Compound, Case, Method, Remark, Result
"hydroxylated wz-ZnO(0001) with a bridging OH density of 5.6 nm⁻², after HCl adsorption to 1.8 nm⁻²", 1.08 nm² surface cell, HSE06//r²SCAN+rVV10, "a rebuilt layer, which a real surface needn't reach; the polar slab has an unscreened field", highest occupied level of the slab (relative to vacuum) -6.57 eV; lowest unoccupied level of the slab (relative to vacuum) -3.60 eV
hydroxylated α-quartz SiO₂(0001) (9.7 geminal silanols/nm²), "etch step (*O)2SiF2 + CHF3(g) → (*O)SiF3 + *OCHF2 (CHF3 breaking the Si-O back bond), 1.44 nm² surface cell", r²SCAN+rVV10, -, "highest occupied level of the slab (before the step, relative to vacuum) -8.17 eV; lowest unoccupied level of the slab (before the step, relative to vacuum) -1.95 eV; change in the cell's outward dipole (at the transition state, from the surface before the step) 0.25 e Å"
F/Si(100)-(2×1) with F-Si-Si-F dimers, "etch step (*Si)2SnF2 + F2(g) → (*Si)SnF3 + *SiF (F2 breaking the Sn-Si back bond; once the site has reacted with 1 F2; Sn in place of the reacting Si atom), 1.18 nm² surface cell", r²SCAN+rVV10, "its k-points omit Γ, so the gap may be too wide", "highest occupied level of the slab (before the step, relative to vacuum) -6.92 eV; lowest unoccupied level of the slab (before the step, relative to vacuum) -5.52 eV; highest occupied level of the slab (after the step, with any gaseous product gone, relative to vacuum) -7.12 eV; lowest unoccupied level of the slab (after the step, with any gaseous product gone, relative to vacuum) -5.51 eV"
originally unterminated anatase TiO₂(101) in which 5.2 oxygen atoms per nm² have each been exchanged for 2 fluorine, 1.16 nm² surface cell, r²SCAN+rVV10, -, highest occupied level of the slab (relative to vacuum) -9.56 eV; lowest unoccupied level of the slab (relative to vacuum) -6.83 eV
pristine (1-102) facet of α-Al₂O₃, "etch step HBr(g) → Br (on 1 Al) + H (on 1 O) (HBr splitting its H-Br bond, starting over Al and O), 1.22 nm² surface cell", r²SCAN+rVV10, -, "highest occupied level of the slab (before the step, relative to vacuum) -6.57 eV; lowest unoccupied level of the slab (before the step, relative to vacuum) -1.81 eV; change in the cell's outward dipole (with the products adsorbed, from the surface before the step) -0.36 e Å"
"Ge(100)-(2×1), with one H on each dimer atom", "etch step (*Ge)GeF3 + HF(g) + HF(g) → *GeH + GeF4(g) + HF(g) (HF breaking the last Ge-Ge back bond, with a second HF as the proton's relay; once the site has reacted with 2 HF), 1.28 nm² cell", r²SCAN+rVV10, "its k-points omit Γ, so the gap may be too wide", "highest occupied level of the slab (before the step, relative to vacuum) -5.47 eV; lowest unoccupied level of the slab (before the step, relative to vacuum) -3.99 eV"
H-covered AlN(0001)-2×2 with N adatoms, "neutral P atom on N's site, 1.00 nm² supercell", r²SCAN+rVV10, "its k-points omit Γ, so the gap may be too wide", "highest occupied level of the slab (with P in the fourth atomic layer, relative to vacuum) -5.69 eV; lowest unoccupied level of the slab (with P in the fourth atomic layer, relative to vacuum) -2.00 eV; highest occupied level of the slab (with P in the sixth atomic layer, relative to vacuum) -5.95 eV; lowest unoccupied level of the slab (with P in the sixth atomic layer, relative to vacuum) -1.98 eV"
β-Si3N4(10-10) with 4.5 NH2 and 4.5 NH per nm², "etch step (*N)3Si(NH2) + HF(g) → (*N)2SiF(NH2) + *NH (HF breaking the Si-N back bond, with a neighbouring group of the surface as the proton's relay), 1.32 nm² cell", r²SCAN+rVV10, -, "highest occupied level of the slab (before the step, relative to vacuum) -4.84 eV; lowest unoccupied level of the slab (before the step, relative to vacuum) -0.72 eV; change in the cell's outward dipole (with the products adsorbed, from the surface before the step) 0.06 e Å"
clean surface of amorphous HfO₂, 1.20 nm² surface cell, HSE06//r²SCAN+rVV10, one patch of a glass that a learned potential made, highest occupied level of the slab (relative to vacuum) -7.76 eV; lowest unoccupied level of the slab (relative to vacuum) -2.43 eV
hydroxylated (0001) surface of hexagonal La₂O₃ with 10.0 OH groups per nm², 1.20 nm² supercell, HSE06-D3(BJ)//r²SCAN+rVV10, "the slab has a lower form; the surface has many forms, and lower ones may exist", highest occupied level of the slab (relative to vacuum) -5.22 eV; lowest unoccupied level of the slab (relative to vacuum) -0.83 eV
otherwise clean AlN(11-20), "reaction NH2* → NH* + H* (decomposition of an adsorbed fragment; the group's H moves to a surface N atom that is three or more bonds from its site, and its N atom bonds to a surface Al atom that is two bonds from its site) at two bonded surface atoms (Al-NH2 and N-H), 1.07 nm² supercell", r²SCAN+rVV10, "its k-points omit Γ, so the gap may be too wide", "highest occupied level of the slab (before the step, relative to vacuum) -5.20 eV; lowest unoccupied level of the slab (before the step, relative to vacuum) -2.28 eV"
initially bare ZrO₂(-111) (monoclinic phase) + 0.8 HBr/nm² adsorbed, 1.33 nm² surface cell, HSE06//r²SCAN+rVV10, -, highest occupied level of the slab (relative to vacuum) -7.40 eV; lowest unoccupied level of the slab (relative to vacuum) -2.54 eV
H/Si₀.₅Ge₀.₅(100)-(2×1) at a coverage of one H on each dimer atom, "etch step (*Ge)SiH3 → *GeH + SiH2(g) (SiH2 leaving; once the site has reacted with 2 H2), site: Si, initial bonds (Å): H 1.48, H 1.48, H 1.49, Ge 2.39, bonds broken: 1.48 and 2.39 Å, cell area: 1.22 nm²", r²SCAN+rVV10, "its k-points omit Γ, so the gap may be too wide; one random arrangement of the alloy", "highest occupied level of the slab (before the step, relative to vacuum) -5.10 eV; lowest unoccupied level of the slab (before the step, relative to vacuum) -3.33 eV"